orthorhombic SiSe2 in Ibam, Cl on Se's site; the study of a defect (r2SCAN+rVV10, against HSE06's band edges); defect formation energy E_f (EF at midgap, most favorable chemical potentials): 1.56 eV
Eu4Bi2O in I4/mmm; r²SCAN (remark: the magnetic order is undecided); net magnetization: 4.00 Bohr magnetons per atom
Al1 N4 Ti3 in Pm-3m, cubic, dilute solid solution of oxygen; r²SCAN; E_sol(O_N): -4.54 eV; ΔH_sol(O on N site) at saturation: 0.69 eV; change in supercell volume on replacing one nitrogen atom with oxygen: 1.0 Å3
Sb3 Se1 Zr5 in P63/mcm, hexagonal; r²SCAN; calculated bandgap energy: 0.00 eV
Ni1 Rh2 Sr2 in Cmce, orthorhombic; r²SCAN; formation energy per atom: -0.20 eV/atom
As3 Ga5 Te3 in Pc, monoclinic; r2SCAN+rVV10; net magnetization: 0.00 Bohr magnetons per atom
SnWO4 in Pnna, interstitial Ag; the study of a defect (r2SCAN, against HSE06's band edges); defect formation energy E_f (EF at midgap, most favorable chemical potentials): 1.51 eV; E_f(Ag_i) at EF = E_VBM + Eg/2 with μ_Ag at its elemental value: 1.51 eV
Al8 Ca3 Mo1 O16 in P1, triclinic; HSE06; calculated bandgap energy: 3.42 eV
KY(SeO4)2 in I-4; r²SCAN; net magnetization: 0.00 Bohr magnetons per atom
La16 Pd15 Re1 Sb32 in I-42m, tetragonal; r2SCAN+rVV10; bulk modulus: 72 GPa
Ga3 Pd2 Sr1 in Cmcm, orthorhombic, (1 0 0) surface; r²SCAN (remark: on the SrGa side of (100), with the saddle 0.51 eV below the gas); r2SCAN H2S(g) dissociative chemisorption barrier: 0.00 eV
Ge7 Mn4 O4 S24 Sn1 Sr8 in Cm, monoclinic; r²SCAN; formation energy per atom: -1.46 eV/atom
Cu3 Ti1 Zn1 in Cmcm, orthorhombic; r²SCAN; atomic volume: 12.8 Å^3/atom
Al1 Pt3 U2 in C2/m, monoclinic; r²SCAN; formation energy per atom: -0.93 eV/atom
Cu1 O1 Se1 Y1 in P4/nmm, tetragonal; r²SCAN; formation energy per atom: -2.18 eV/atom
Er3 Ga1 Ni1 S7 in P63, hexagonal; r2SCAN+rVV10 (remark: 4f moments left out); largest atomic magnetic moment: 1.35 Bohr magnetons; saturation magnetization: 0.00 T; E(lowest non-FM order) − E(FM): -36 meV per magnetic atom